First-principles data

At the r2SCAN level, Sc$_{3}$RuC$_{4}$ on top of Si(001) shows an interfacial energy per unit area (γ$_{int}$) of 0.34 J/m². According to r2SCAN, Zr3In on AlN(000-1) has an interfacial energy per unit area (γ$_{int}$) of 1.09 J/m². At the r2SCAN level, PdAs$_{2}$ on top of ZnO(000-1) shows an interfacial energy per unit area (γ$_{int}$) of 1.40 J/m². At the r2SCAN level, ScCo on ZnO(000-1) shows an interfacial energy per unit area (γ$_{int}$) of -3.58 J/m². At the r2SCAN level, PdPb$_{2}$ on top of H-terminated diamond(001) shows an interfacial energy per unit area (γ$_{int}$) of 0.54 J/m². According to r2SCAN, TaAl$_{3}$ on top of AlGaN$_{2}$(10-10) has an interfacial energy per unit area (γ$_{int}$) of 1.67 J/m². According to r2SCAN, ScGa2 on SiGe(001) has an interfacial energy per unit area (γ$_{int}$) of 0.57 J/m². At the r2SCAN level, VRh3 on AlGaN2(10-10) shows an interfacial energy per unit area (γ$_{int}$) of 2.04 J/m². At the r2SCAN level, ScB$_{2}$ on top of InAs(001) shows an interfacial energy per unit area (γ$_{int}$) of 0.91 J/m². According to r2SCAN, MoSi$_{2}$ on top of Si(001), with Sc segregated at the interface has an interfacial energy per unit area (γ$_{int}$) of 1.40 J/m². At the r2SCAN level, Ti$_{2}$Ga$_{3}$ on top of H-terminated diamond(110) shows an interfacial energy per unit area (γ$_{int}$) of 0.76 J/m². At the r2SCAN level, NbB$_{2}$ on top of β-Ga$_{2}$O$_{3}$(-201) shows an interfacial energy per unit area (γ$_{int}$) of 0.74 J/m².